Compound, Symmetry, Case, Functional, Remark, Result
tetragonal FrPb2F5, "I4/mmm, no. 139", -, r²SCAN+SOC, -, hole effective mass (harmonic mean over directions) 1.212 mₑ
monoclinic CsHS3, "P2_1, no. 4", -, r²SCAN, doubtful, hole effective mass (harmonic mean over directions) 2.880 mₑ
trigonal ordered Mg0.125Cd0.5Hg0.375S, "P3m1, no. 156", -, r²SCAN, -, hole effective mass (harmonic mean over directions) 0.365 mₑ
tetragonal K5AuO2S, "P4/mmm, no. 123", -, MVS, doubtful, hole effective mass (harmonic mean over directions) 2.545 mₑ
monoclinic PbSn5Te6, "C2/m, no. 12", -, HSE06, doubtful, hole effective mass (harmonic mean over directions) 0.048 mₑ
YGaOSe2, P4/nmm, -, TASK, -, hole effective mass (harmonic mean over directions) 0.562 mₑ
monoclinic Al2GaPO7, "Cm, no. 8", -, LDA, doubtful, hole effective mass (harmonic mean over directions) 3.382 mₑ
monoclinic ordered ZnSnAs0.5Sb1.5, "C2, no. 5", -, HISS, -, hole effective mass (harmonic mean over directions) 0.098 mₑ
tetragonal AgZnAsO4, "I-4, no. 82", -, mBJ, doubtful, hole effective mass (harmonic mean over directions) 3.229 mₑ
tetragonal RbMgSb, "P4/nmm, no. 129", -, TASK, doubtful, hole effective mass (harmonic mean over directions) 0.602 mₑ
trigonal CaInAlCl6, "P312, no. 149", -, optPBE-vdW, doubtful, hole effective mass (harmonic mean over directions) 0.888 mₑ
rhombohedral ordered Cs0.5K0.5Br, "R-3m, no. 166", -, BLYP+D3, -, hole effective mass (harmonic mean over directions) 1.587 mₑ; Voigt–Reuss–Hill shear modulus 7.16 GPa; E_VRH 18.36 GPa; C11 21.67 GPa; C12 8.06 GPa
SrCu2Te2, I4/mmm, -, PBEsol, doubtful: the gap is so narrow that the bands may be inverted, hole effective mass (harmonic mean over directions) 0.415 mₑ
TiSiC2, P63mc, -, rMS-RPBEl, -, hole effective mass (harmonic mean over directions) 0.666 mₑ
RbRhSe2, R3m, -, r²SCAN, -, hole effective mass (harmonic mean over directions) 1.324 mₑ
triclinic AuPbAsO4, "P-1, no. 2", -, HSE06, doubtful, hole effective mass (harmonic mean over directions) 1.699 mₑ
trigonal ordered NaBeSb0.5As0.5, "P-3m1, no. 164", superlattice period 2 + 2, r²SCAN, -, hole effective mass (harmonic mean over directions) 0.307 mₑ
monoclinic NiAl2S4, "C2/m, no. 12", -, r²SCAN+rVV10, -, hole effective mass (harmonic mean over directions) 1.015 mₑ; Voigt–Reuss–Hill shear modulus 25.82 GPa; E_VRH 65.03 GPa; highest Γ-point phonon frequency of the simulation cell 585.5 1/cm; largest atomic spin magnetic moment 1.435 μ_B; Poisson's ratio ν_H in the Hill approximation 0.259
CuAgAl2Br8, C2, -, r²SCAN+D4, doubtful, hole effective mass (harmonic mean over directions) 3.899 mₑ
trigonal Sr2CaO3, "P-3m1, no. 164", -, SOGGA, -, hole effective mass (harmonic mean over directions) 0.798 mₑ; Voigt–Reuss–Hill shear modulus 63.88 GPa; E_VRH 158.0 GPa; C11 179.8 GPa; C12 57.69 GPa
PbSi5C6, C222, -, r²SCAN+rVV10, -, hole effective mass (harmonic mean over directions) 0.486 mₑ
Ga2Al2AsP2Sb, Cmm2, -, r²SCAN, -, hole effective mass (harmonic mean over directions) 0.222 mₑ; highest Γ-point phonon frequency of the simulation cell 408.4 1/cm; energy relative to the composition-weighted average of Ga2Al2As3Sb and Ga2Al2P3Sb in their Cmm2 forms 2.906 meV per atom
K2InBiI5Br, P1, -, r²SCAN, -, hole effective mass (harmonic mean over directions) 0.281 mₑ; highest Γ-point phonon frequency of the simulation cell 117.3 1/cm; energy relative to the composition-weighted average of K2InBiBr6 and K2InBiI6 in their R3 forms 1.560 meV per atom
rhombohedral Be3CdZn3Te7, "R3m, no. 160", -, PBEsol, -, hole effective mass (harmonic mean over directions) 0.380 mₑ; Voigt–Reuss–Hill shear modulus 26.26 GPa; E_VRH 67.40 GPa; C11 88.36 GPa; C12 32.34 GPa
trigonal In3Al3PSb5, "P3m1, no. 156", -, HSE06, doubtful: the gap is so narrow that the bands may be inverted, hole effective mass (harmonic mean over directions) 0.141 mₑ
orthorhombic ordered TlI0.5Cl0.5, "Amm2, no. 38", -, TASK, doubtful, hole effective mass (harmonic mean over directions) 0.421 mₑ
rhombohedral ordered Mg0.6Zn0.4S0.6Se0.4, "R3m, no. 160", -, LDA, -, hole effective mass (harmonic mean over directions) 0.343 mₑ
Y2ZnGeN4, I-4, -, AM05, doubtful, hole effective mass (harmonic mean over directions) 2.138 mₑ
trigonal AlAsSiSe, "P3m1, no. 156", -, LDA, -, hole effective mass (harmonic mean over directions) 0.284 mₑ; Voigt–Reuss–Hill shear modulus 19.54 GPa; E_VRH 48.97 GPa; C11 119.4 GPa; C12 28.93 GPa
monoclinic ordered Ba2SiSe3.5S0.5, "Pm, no. 6", -, PBEsol, -, hole effective mass (harmonic mean over directions) 0.455 mₑ; Voigt–Reuss–Hill shear modulus 15.42 GPa; E_VRH 39.57 GPa; highest Γ-point phonon frequency of the simulation cell 499.6 1/cm; energy relative to the composition-weighted average of Ba2SiSe4 and Ba2SiS4 in their P21/m forms 3.885 meV per atom; Poisson's ratio ν_H in the Hill approximation 0.283
monoclinic MgCu2SiS3Se, "Cm, no. 8", -, r²SCAN, -, hole effective mass (harmonic mean over directions) 0.674 mₑ
rhombohedral NaAg2BiBr6, "R3, no. 146", -, PBEsol, doubtful, hole effective mass (harmonic mean over directions) 0.979 mₑ